DFT results

TaNbTiN3 [P-6m2], +1% uniaxial strain along [11-20] by DFT-PBE -> mean transverse strain -0.221 %
iron(III) oxide [R-3c], under uniaxial strain of +1% in the [11-20] direction by DFT-PBE -> mean transverse strain -0.473 %
beta-manganese dioxide [P42/mnm], under uniaxial strain of +2% in the [001] direction by DFT-PBEsol -> mean transverse strain -0.580 %
La2PbS4 [I-42d], +3% uniaxial strain along [110] by DFT-PBE -> mean transverse strain -1.016 %